Relaxed structures from a DFT study of C on Si's site near the interface of SiO2 on 4H-SiC(1-100)

They can include metastable forms and reference structures, such as a clean host or a free molecule. Learned potentials proposed many of the starting structures, and made any amorphous part.

A periodic cell (C81H4O69Si111, charge -2), relaxed in r2SCAN:
265
Lattice="12.3112 0 0 0 10.0772 0 -0.1149 0.7693 25.09" pbc="T T T"
C 4.621 7.203 0.146
Si 7.641 5.17 0.183
Si 4.541 5.287 0.168
C 7.774 7.079 0.199
C 1.506 7.201 0.236
H 3.057 10.051 0.173
Si 1.496 5.311 0.323
Si 10.768 5.16 0.356
C 10.756 7.052 0.368
C 6.09 4.59 1.05
Si 6.113 2.707 1.141
Si 3.044 2.801 1.134
C 9.171 4.559 1.132
Si 3.074 7.782 1.127
Si 6.179 7.784 1.053
Si 0.004 2.67 1.166
Si 9.204 2.715 1.233
C 0.008 4.557 1.182
C 3.053 4.695 1.188
Si 9.228 7.774 1.196
Si 12.297 7.78 1.181
C 3.063 9.652 1.196
C 6.185 9.67 1.16
C 9.211 9.672 1.179
C 12.254 9.66 1.192
Si 1.52 0.217 2.047
Si 4.612 0.224 2.028
C 1.547 2.11 2.039
C 4.57 2.122 2.011
Si 7.683 0.208 2.094
Si 10.744 0.207 2.1
C 7.651 2.106 2.071
C 10.763 2.102 2.077
Si 6.129 5.239 2.88
Si 9.201 5.235 2.923
C -0.005 7.128 2.94
C 6.169 7.139 2.852
C 9.226 7.133 2.946
C 3.075 7.164 2.915
Si -0.006 5.226 2.958
Si 3.067 5.275 2.954
Si 1.536 2.736 3.829
Si 4.592 2.737 3.81
Si 7.671 2.731 3.838
Si 10.766 2.731 3.845
C 1.535 4.625 3.846
C 4.607 4.628 3.81
C 7.664 4.619 3.804
C 10.749 4.618 3.819
Si 1.535 7.774 3.829
Si 4.624 7.779 3.788
Si 7.684 7.76 3.818
Si 10.768 7.759 3.839
C 7.689 9.65 3.849
C 1.522 9.663 3.822
C 4.616 9.668 3.806
C 10.758 9.648 3.854
Si -0.008 0.216 4.732
Si 3.07 0.216 4.71
Si 6.144 0.216 4.719
Si 9.226 0.209 4.742
C -0.005 2.113 4.718
C 3.067 2.113 4.71
C 6.132 2.11 4.699
C 9.223 2.107 4.72
Si 1.532 5.257 5.632
Si 4.608 5.258 5.599
Si 7.68 5.255 5.598
Si 10.765 5.256 5.608
C 7.69 7.148 5.591
C 10.767 7.148 5.603
C 1.535 7.154 5.604
C 4.622 7.156 5.569
Si -0.003 2.747 6.504
Si 3.065 2.748 6.495
Si 6.143 2.738 6.479
Si 9.236 2.738 6.504
C -0.017 4.634 6.502
C 3.078 4.636 6.508
C 6.14 4.625 6.473
C 9.229 4.627 6.48
Si -0.011 7.777 6.505
Si 3.083 7.777 6.49
Si 6.154 7.778 6.483
Si 9.233 7.774 6.499
C -0.004 9.667 6.499
C 3.07 9.669 6.481
C 6.151 9.666 6.485
C 9.238 9.664 6.506
C 4.609 2.119 7.349
Si 1.532 0.239 7.39
C 1.527 2.128 7.381
C 7.688 2.112 7.356
C 10.779 2.122 7.402
Si 4.607 10.3 7.374
Si 7.695 10.297 7.381
Si 10.779 10.3 7.409
C 6.165 7.154 8.245
Si 0.002 5.262 8.311
Si 3.066 5.262 8.327
Si 6.136 5.259 8.258
Si 9.243 5.26 8.271
C -0.019 7.161 8.272
C 3.086 7.161 8.262
C 9.239 7.155 8.268
Si 7.691 2.743 9.135
Si 4.613 2.758 9.123
C 7.687 4.629 9.087
Si 1.53 7.802 9.131
C 4.614 9.66 9.133
C 7.705 9.667 9.143
Si 1.527 2.772 9.177
Si 10.793 2.752 9.204
C 1.519 4.647 9.193
C 4.631 4.642 9.201
C 10.763 4.642 9.205
Si 4.638 7.771 9.155
Si 7.7 7.781 9.155
Si 10.763 7.78 9.199
C 1.531 9.69 9.153
C 10.788 9.671 9.182
C 3.085 2.116 9.978
C 6.142 2.11 9.97
C 9.231 2.107 10.014
Si 3.082 10.293 10.041
Si 6.153 10.308 10.001
C 0.021 2.135 10.13
Si 0.011 10.315 10.104
Si 9.245 10.303 10.052
Si 7.689 5.261 10.84
C 1.523 7.218 10.862
C 4.68 7.161 10.932
C 7.705 7.163 10.927
Si 10.772 5.28 11.026
C 10.745 7.182 11.007
Si 1.547 5.344 11.105
Si 4.683 5.26 11.061
Si 6.106 2.71 11.741
Si 3.107 2.773 11.718
C 9.175 4.586 11.741
Si 3.091 7.751 11.739
Si 9.258 2.713 11.789
C 3.127 4.637 11.841
Si 0.02 7.801 11.82
Si 6.183 7.842 11.807
C 3.099 9.622 11.819
C 6.169 9.712 11.752
C 9.248 9.717 11.835
C 6.278 4.581 11.851
C -0.039 4.655 11.93
Si 9.197 7.839 11.877
C 0.013 9.674 11.904
Si 0.037 2.795 11.964
C 7.661 2.142 12.627
C 1.681 2.114 12.73
C 4.59 2.111 12.654
C 10.771 2.11 12.728
Si 1.603 10.281 12.738
Si 4.632 10.311 12.677
Si 7.677 10.355 12.671
Si 10.781 10.32 12.799
C 2.394 5.617 12.867
O 8.785 4.965 13.112
O 3.089 6.826 13.103
O 0.023 7.114 13.311
O 6.349 7.526 13.424
Si 7.232 4.488 13.501
O 8.953 7.577 13.5
Si 0.269 5.508 13.589
H 10.679 2.505 13.749
O 7.396 2.872 13.878
O 2.247 2.62 13.998
O 1.81 5.179 14.066
H 4.673 9.78 14.053
O 7.612 9.727 14.176
Si 3.929 2.821 14.266
Si 7.614 8.088 14.311
O 1.698 9.722 14.256
O 10.781 9.835 14.371
O 4.601 4.191 14.769
O 11.583 5.097 14.818
O 6.826 5.238 14.816
O 4.072 1.822 15.552
O 2.675 7.649 15.713
Si 1.682 8.926 15.66
O 7.547 7.807 15.889
O 0.148 8.456 15.928
Si 11.109 9.351 15.887
Si 5.804 4.869 16.079
O 11.056 3.004 16.349
Si 11.305 4.617 16.33
O 4.926 6.241 16.368
O 9.877 8.589 16.573
Si 3.885 7.361 16.768
O 2.165 9.966 16.817
O 11.426 0.522 16.857
O 9.961 5.268 16.946
Si 4.137 2.646 16.95
O 5.452 3.546 17.048
O 2.905 3.707 17.141
O 7.168 5.13 17.126
O 4.521 8.868 17.081
O 0.361 4.84 17.229
Si 8.418 8.246 17.197
Si 11.648 1.973 17.443
Si 3.508 9.996 17.733
O 0.877 2.328 17.776
Si 8.557 5.367 17.809
Si 1.486 3.834 17.864
O 7.72 9.544 17.947
O 4.084 1.405 18.011
O 3.173 6.951 18.191
O 8.551 6.982 18.228
O 10.937 2.151 18.886
O 8.723 4.255 19.037
O 3.127 9.429 19.213
O 1.763 4.28 19.403
Si 3.297 7.849 19.528
Si 7.968 10.124 19.464
O 9.546 9.704 19.588
O 7.834 1.697 19.776
O 4.784 7.624 20.128
Si 8.483 3.196 20.248
O 11.684 8.116 20.356
O 6.965 9.24 20.446
Si 11.212 2.142 20.481
O 2.076 7.445 20.495
Si 10.645 9.335 20.706
Si 1.148 4.293 20.886
O 0.133 3.039 21.018
Si 6.066 7.991 21.032
O 11.49 10.695 20.98
O 9.836 2.764 21.052
O 0.319 5.681 21.119
Si 0.588 7.283 21.086
O 6.918 6.629 21.255
O 7.766 4.144 21.418
O 9.665 8.966 21.934
O 2.384 4.105 21.966
Si 7.803 5.604 22.149
O 9.235 6.408 22.347
O 5.452 8.315 22.493
O 0.62 7.894 22.576
Si 9.363 7.88 23.055
O 2.936 8.985 23.115
Si 2.731 4.506 23.492
Si 1.407 8.798 23.637
Si 4.48 8.928 23.597
O 4.088 5.418 23.748
O 7.331 5.445 23.715
O 0.768 10.313 23.677
O 4.995 10.488 23.726
O 7.663 0.914 23.862
O 10.508 0.889 23.888
O 1.461 5.436 23.915
O 7.988 8.243 23.891
H 10.714 5.507 24.038
O 10.639 8.129 24.036
Si 6.186 1.124 24.556
Si 11.997 1.056 24.565
Si 9.086 1.224 24.603
O 2.862 3.269 24.578
O 5.967 2.734 24.75
O -0.076 2.675 24.771
O 9.097 2.845 24.819

A periodic cell (C81H4O69Si111, charge -1, net moment 1 μB), relaxed in r2SCAN:
265
Lattice="12.3112 0 0 0 10.0772 0 -0.1149 0.7693 25.09" pbc="T T T"
Si 7.629 5.168 0.181
Si 4.533 5.283 0.183
C 7.765 7.073 0.201
C 1.492 7.184 0.243
C 4.607 7.196 0.161
H 3.036 10.032 0.176
Si 1.483 5.294 0.321
Si 10.752 5.146 0.356
C 10.746 7.038 0.377
Si 6.099 2.696 1.142
Si 3.031 2.785 1.133
C 9.155 4.544 1.13
C 6.081 4.58 1.052
Si 3.057 7.766 1.137
Si 6.166 7.776 1.058
Si 9.186 2.7 1.228
Si 12.297 2.652 1.162
C 12.303 4.538 1.178
C 3.038 4.679 1.19
Si 9.215 7.76 1.201
Si 12.283 7.762 1.191
C 3.044 9.634 1.2
C 12.235 9.641 1.194
C 6.169 9.659 1.161
C 9.192 9.656 1.179
Si 1.499 0.197 2.046
Si 4.594 0.207 2.027
C 1.529 2.09 2.034
C 4.555 2.105 2.008
Si 7.665 0.193 2.094
Si 10.723 0.189 2.098
C 7.635 2.09 2.069
C 10.743 2.084 2.072
Si 6.112 5.221 2.881
Si 9.179 5.215 2.922
C 3.053 7.142 2.922
C 6.149 7.12 2.854
C 9.206 7.111 2.949
C 12.285 7.105 2.947
Si 12.283 5.204 2.956
Si 3.046 5.254 2.956
Si 1.512 2.71 3.822
Si 4.571 2.714 3.805
Si 7.65 2.709 3.834
Si 10.739 2.706 3.838
C 1.51 4.6 3.846
C 4.587 4.604 3.809
C 7.643 4.597 3.807
C 10.726 4.594 3.82
Si 7.663 7.738 3.819
Si 10.744 7.735 3.842
Si 1.512 7.75 3.832
Si 4.602 7.756 3.79
C 1.498 9.639 3.821
C 4.594 9.644 3.804
C 7.667 9.627 3.846
C 10.732 9.624 3.852
Si 3.046 0.188 4.703
Si 6.122 0.19 4.713
Si 9.2 0.184 4.739
Si 12.275 0.188 4.724
C 3.043 2.084 4.699
C 6.112 2.084 4.693
C 9.198 2.082 4.718
C 12.278 2.085 4.709
Si 1.503 5.23 5.627
Si 4.585 5.23 5.593
Si 7.652 5.229 5.599
Si 10.732 5.228 5.607
C 1.506 7.124 5.61
C 4.594 7.127 5.573
C 7.662 7.12 5.592
C 10.738 7.118 5.61
Si 3.038 2.709 6.477
Si 6.118 2.708 6.468
Si 9.202 2.707 6.499
Si 12.269 2.711 6.488
C 3.05 4.599 6.499
C 6.112 4.595 6.478
C 9.198 4.597 6.488
C 12.264 4.599 6.505
Si 3.054 7.745 6.491
Si 6.127 7.746 6.485
Si 9.2 7.744 6.501
Si 12.272 7.745 6.508
C 3.041 9.635 6.475
C 6.126 9.634 6.479
C 9.204 9.633 6.504
C 12.27 9.633 6.491
C 4.583 2.082 7.327
C 1.487 2.085 7.351
C 7.657 2.081 7.356
C 10.743 2.09 7.397
Si 1.496 10.266 7.373
Si 4.583 10.261 7.36
Si 7.662 10.264 7.38
Si 10.742 10.267 7.401
C 6.133 7.119 8.249
Si 3.05 5.229 8.297
Si 6.105 5.228 8.261
Si 9.2 5.229 8.277
Si 12.259 5.233 8.299
C 3.055 7.121 8.267
C 9.201 7.122 8.275
C 12.262 7.123 8.284
Si 1.477 2.709 9.127
Si 4.582 2.716 9.086
Si 7.652 2.707 9.131
C 7.647 4.594 9.107
C 1.486 9.632 9.136
C 4.587 9.615 9.114
C 7.669 9.633 9.148
Si 10.745 2.715 9.195
C 1.493 4.596 9.16
C 4.588 4.601 9.201
C 10.72 4.606 9.219
Si 1.508 7.744 9.162
Si 4.607 7.728 9.168
Si 7.662 7.746 9.166
Si 10.725 7.747 9.195
C 10.744 9.637 9.174
C 3.038 2.058 9.882
C 6.098 2.067 9.957
C 9.187 2.079 10.024
Si 3.044 10.246 9.981
Si 6.111 10.257 10.002
C -0.022 2.095 10.106
Si -0.031 10.266 10.082
Si 9.205 10.272 10.051
Si 7.633 5.235 10.86
Si 1.492 5.252 10.934
C 1.512 7.132 10.915
C 4.643 7.115 10.943
C 7.666 7.131 10.948
Si 10.714 5.259 11.038
C 10.707 7.148 11.005
Si 4.616 5.243 11.051
Si 3.005 2.674 11.594
Si 6.043 2.669 11.714
C 3.046 9.627 11.716
Si 9.195 2.683 11.801
C 3.001 4.578 11.843
C 9.11 4.56 11.79
Si -0.012 7.751 11.809
C 6.119 9.663 11.768
C 9.206 9.691 11.838
Si -0.019 2.75 11.928
C 6.195 4.542 11.863
C -0.042 4.64 11.911
Si 3.093 7.749 11.853
Si 6.138 7.789 11.852
Si 9.169 7.812 11.879
C -0.038 9.614 11.871
C 1.585 2.018 12.647
C 4.492 2.066 12.56
C 7.586 2.107 12.627
Si 4.546 10.254 12.627
C 10.723 2.084 12.713
Si 1.56 10.2 12.66
Si 7.626 10.32 12.672
Si 10.754 10.286 12.783
O 8.679 4.933 13.168
C 2.943 4.935 13.298
O -0.004 7.079 13.308
O 3.239 7.358 13.343
Si 7.127 4.432 13.518
O 6.404 7.477 13.471
O 8.991 7.563 13.517
Si 0.247 5.489 13.561
H 10.662 2.471 13.739
O 7.293 2.82 13.885
O 2.098 2.4 13.98
O 1.781 5.147 13.968
H 4.567 9.828 14.039
Si 3.727 2.716 14.088
O 3.869 4.361 14.14
O 1.683 9.708 14.198
O 7.609 9.717 14.193
Si 7.663 8.087 14.333
O 10.81 9.831 14.361
O 6.572 5.085 14.85
O 11.629 5.092 14.826
O 4.275 2.118 15.459
Si 1.764 8.957 15.619
O 2.725 7.672 15.839
O 7.665 7.808 15.931
Si 11.198 9.417 15.881
O 0.228 8.511 15.955
Si 11.444 4.703 16.375
Si 6.132 5.14 16.392
O 11.097 3.121 16.457
O 5.103 6.379 16.513
O 9.962 8.702 16.614
O 2.3 10.098 16.676
O 11.54 0.627 16.788
Si 3.976 7.472 16.842
Si 4.248 2.822 16.909
O 5.538 3.766 17.015
O 3.007 3.843 17.096
O 10.202 5.473 17.058
O 4.619 8.978 17.082
O 0.521 4.939 17.209
O 7.505 5.239 17.195
Si 8.516 8.348 17.233
Si 11.749 2.037 17.463
O 0.987 2.412 17.74
Si 3.585 10.122 17.666
O 4.202 1.533 17.896
Si 1.601 3.911 17.862
Si 8.861 5.528 17.969
O 7.778 9.625 17.973
O 3.299 7.047 18.267
O 8.704 7.129 18.328
O 11.066 2.143 18.922
O 8.944 4.367 19.125
O 3.153 9.582 19.142
O 1.892 4.305 19.401
Si 8.037 10.21 19.496
Si 3.345 8.021 19.554
O 9.612 9.798 19.616
O 7.916 1.798 19.767
O 4.827 7.838 20.17
Si 8.594 3.261 20.293
O 11.711 8.158 20.349
Si 11.307 2.164 20.522
O 2.108 7.624 20.495
O 7.042 9.338 20.495
Si 10.693 9.38 20.739
Si 1.242 4.333 20.875
O 11.559 0.645 21.043
O 0.225 3.083 21.014
O 0.422 5.733 21.046
O 9.931 2.797 21.089
Si 0.631 7.344 21.071
Si 6.126 8.094 21.082
O 6.942 6.693 21.239
O 7.811 4.199 21.407
O 9.696 8.989 21.944
O 2.457 4.137 21.96
Si 7.816 5.659 22.149
O 9.255 6.44 22.341
O 0.62 7.888 22.582
O 5.513 8.35 22.554
Si 9.389 7.903 23.067
O 2.937 8.962 23.118
Si 2.751 4.508 23.504
Si 1.405 8.788 23.65
Si 4.475 8.931 23.622
O 7.327 5.471 23.701
O 0.766 10.302 23.686
O 4.956 10.502 23.744
O 4.1 5.422 23.761
O 7.642 0.903 23.859
O 10.492 0.874 23.89
O 1.462 5.421 23.911
O 8.011 8.249 23.901
H 10.693 5.5 24.035
O 10.662 8.132 24.05
Si 11.982 1.038 24.567
Si 6.168 1.121 24.559
Si 9.067 1.208 24.603
O 2.864 3.26 24.576
O 5.959 2.732 24.749
O -0.092 2.657 24.768
O 9.077 2.83 24.814

A periodic cell (C81H4O69Si111, charge -1, net moment 1 μB), relaxed in r2SCAN:
265
Lattice="12.3112 0 0 0 10.0772 0 -0.1149 0.7693 25.09" pbc="T T T"
C 4.612 7.198 0.148
Si 7.631 5.169 0.181
Si 4.534 5.284 0.173
C 7.766 7.076 0.199
C 1.495 7.19 0.236
H 3.042 10.041 0.173
Si 1.485 5.3 0.316
Si 10.755 5.151 0.354
C 10.747 7.044 0.373
Si 6.101 2.7 1.14
Si 3.033 2.792 1.13
C 6.082 4.584 1.051
C 9.158 4.55 1.131
Si 3.062 7.773 1.126
Si 6.168 7.78 1.052
Si 9.19 2.706 1.23
Si 12.301 2.66 1.162
C -0.005 4.546 1.178
C 3.041 4.686 1.187
Si 9.217 7.767 1.197
Si 12.287 7.77 1.183
C 3.049 9.641 1.197
C 12.24 9.648 1.193
C 6.172 9.663 1.16
C 9.197 9.663 1.18
Si 1.505 0.205 2.044
Si 4.598 0.214 2.025
C 1.534 2.098 2.035
C 4.558 2.112 2.009
Si 7.669 0.199 2.093
Si 10.728 0.196 2.098
C 7.638 2.096 2.071
C 10.748 2.091 2.074
Si 6.115 5.229 2.877
Si 9.183 5.224 2.919
C 6.153 7.128 2.852
C 9.209 7.12 2.947
C 12.29 7.115 2.942
C 3.059 7.152 2.916
Si 12.287 5.213 2.952
Si 3.051 5.263 2.951
Si 1.518 2.721 3.822
Si 4.576 2.724 3.805
Si 7.654 2.718 3.836
Si 10.746 2.716 3.839
C 1.516 4.61 3.843
C 4.59 4.614 3.808
C 7.647 4.607 3.806
C 10.73 4.604 3.816
Si 7.667 7.748 3.816
Si 10.75 7.745 3.837
Si 1.518 7.761 3.826
Si 4.608 7.766 3.785
C 1.505 9.649 3.822
C 7.671 9.637 3.849
C 4.6 9.654 3.805
C 10.74 9.634 3.853
Si 3.052 0.2 4.704
Si 6.126 0.201 4.716
Si 9.207 0.195 4.739
Si 12.284 0.2 4.726
C 3.049 2.096 4.705
C 6.115 2.095 4.699
C 9.204 2.093 4.72
C 12.286 2.097 4.713
Si 1.509 5.241 5.622
Si 4.59 5.242 5.59
Si 7.657 5.24 5.596
Si 10.737 5.239 5.599
C 1.514 7.137 5.606
C 4.601 7.14 5.57
C 7.668 7.133 5.592
C 10.745 7.131 5.605
Si 3.045 2.724 6.483
Si 6.122 2.72 6.475
Si 9.21 2.72 6.499
Si 12.28 2.724 6.492
C 3.055 4.614 6.498
C 6.117 4.609 6.477
C 9.205 4.61 6.484
C 12.267 4.613 6.494
Si 3.063 7.76 6.484
Si 6.133 7.761 6.481
Si 9.209 7.758 6.497
Si 12.278 7.76 6.5
C -0.029 9.648 6.497
C 3.049 9.649 6.48
C 6.13 9.649 6.486
C 9.214 9.646 6.506
C 4.586 2.099 7.345
C 1.5 2.1 7.365
C 7.666 2.095 7.358
C 10.753 2.104 7.4
Si 1.509 10.286 7.38
Si 4.588 10.281 7.368
Si 7.672 10.279 7.38
Si 10.753 10.282 7.404
C 6.141 7.135 8.249
Si 3.055 5.243 8.294
Si 6.113 5.241 8.257
Si 9.207 5.243 8.272
Si 12.261 5.244 8.281
C 3.064 7.139 8.264
C 9.212 7.137 8.272
C 12.268 7.139 8.275
Si 1.492 2.721 9.146
Si 4.589 2.73 9.112
Si 7.663 2.723 9.134
C 1.486 4.607 9.137
C 7.655 4.611 9.101
Si 1.509 7.772 9.132
C 4.591 9.641 9.133
C 7.681 9.648 9.148
Si 10.756 2.73 9.198
C 4.596 4.618 9.201
C 10.729 4.622 9.211
Si 4.619 7.754 9.154
Si 7.675 7.763 9.161
Si 10.734 7.764 9.193
C 1.505 9.66 9.154
C 10.759 9.652 9.18
C 3.049 2.098 9.957
C 6.115 2.089 9.967
C 9.2 2.091 10.024
Si 3.058 10.264 10.033
Si 6.13 10.284 10.006
C -0.011 2.114 10.117
Si -0.019 10.29 10.095
Si 9.218 10.287 10.055
Si 7.651 5.243 10.857
Si 1.485 5.264 10.91
C 4.662 7.136 10.939
C 7.681 7.144 10.939
C 1.501 7.15 10.878
Si 4.651 5.243 11.044
Si 10.725 5.269 11.029
C 10.718 7.165 11.005
Si 3.053 2.744 11.691
Si 6.063 2.685 11.736
Si 3.075 7.711 11.729
Si 9.215 2.697 11.802
C 9.13 4.57 11.774
C 3.016 4.679 11.828
Si -0.012 7.78 11.81
Si 6.171 7.818 11.834
C 3.067 9.576 11.806
C 6.144 9.684 11.763
C 9.224 9.704 11.843
Si 0.006 2.768 11.944
C 6.221 4.563 11.868
C -0.033 4.658 11.91
Si 9.175 7.826 11.882
C -0.011 9.645 11.891
C 4.531 2.074 12.598
C 7.613 2.125 12.639
C 1.631 2.081 12.697
C 10.743 2.1 12.721
Si 1.576 10.252 12.717
Si 4.595 10.285 12.661
Si 7.648 10.337 12.682
Si 10.765 10.305 12.796
C 2.646 5.522 13.021
O 8.705 4.933 13.139
O 3.106 6.799 13.129
O 0.016 7.096 13.305
Si 7.142 4.455 13.545
O 6.367 7.498 13.457
O 8.966 7.56 13.51
Si 0.205 5.494 13.58
H 10.669 2.488 13.747
O 7.322 2.837 13.894
O 2.179 2.575 13.963
O 1.771 5.191 14
H 4.634 9.781 14.049
Si 3.87 2.829 14.188
O 1.707 9.719 14.239
O 7.608 9.711 14.19
Si 7.639 8.077 14.337
O 10.817 9.83 14.367
O 4.429 4.259 14.487
O 11.579 5.069 14.819
O 6.858 5.191 14.916
O 4.101 1.885 15.5
O 2.766 7.696 15.701
Si 1.744 8.958 15.662
O 7.629 7.804 15.927
O 0.213 8.473 15.94
Si 11.181 9.384 15.887
Si 6.04 5.053 16.311
O 11.073 3.051 16.418
Si 11.366 4.646 16.367
O 5.034 6.326 16.438
O 9.942 8.653 16.59
O 11.526 0.57 16.819
Si 3.958 7.449 16.788
O 2.24 10.02 16.79
Si 4.2 2.74 16.868
O 5.529 3.639 16.938
O 10.066 5.366 16.997
O 2.985 3.8 17.116
O 4.6 8.951 17.069
O 0.447 4.89 17.201
Si 8.496 8.311 17.228
O 7.302 5.244 17.327
Si 11.725 2 17.462
O 0.957 2.38 17.741
Si 3.586 10.09 17.708
Si 1.568 3.883 17.849
O 4.17 1.505 17.946
Si 8.739 5.473 17.948
O 7.769 9.598 17.959
O 3.22 7.049 18.192
O 8.693 7.088 18.307
O 11.033 2.134 18.915
O 8.895 4.322 19.116
O 3.204 9.534 19.193
O 1.834 4.304 19.39
Si 3.337 7.953 19.53
Si 8.014 10.175 19.485
O 9.591 9.764 19.608
O 7.89 1.756 19.777
O 4.82 7.701 20.127
Si 8.563 3.227 20.29
O 11.702 8.136 20.343
Si 11.283 2.145 20.514
O 2.099 7.556 20.475
O 7.007 9.288 20.462
Si 10.679 9.356 20.726
Si 1.209 4.317 20.872
O 0.2 3.061 21.017
Si 6.101 8.037 21.046
O 11.544 10.701 21.025
O 9.905 2.767 21.086
O 0.387 5.712 21.073
Si 0.619 7.319 21.066
O 6.942 6.66 21.245
O 7.802 4.167 21.424
O 9.685 8.972 21.937
O 2.434 4.127 21.955
Si 7.815 5.63 22.154
O 9.25 6.42 22.352
O 5.475 8.332 22.506
O 0.623 7.893 22.569
Si 9.378 7.891 23.062
O 2.934 8.975 23.115
Si 2.743 4.506 23.494
Si 1.403 8.793 23.639
Si 4.476 8.928 23.601
O 7.324 5.458 23.709
O 0.765 10.307 23.682
O 4.975 10.492 23.732
O 4.095 5.419 23.755
O 7.649 0.907 23.86
O 10.496 0.879 23.89
O 1.461 5.425 23.909
O 7.999 8.246 23.895
H 10.699 5.5 24.035
O 10.652 8.132 24.045
Si 11.985 1.045 24.564
Si 6.173 1.121 24.555
Si 9.072 1.215 24.602
O 2.862 3.264 24.575
O 5.959 2.731 24.749
O -0.089 2.664 24.769
O 9.082 2.837 24.817
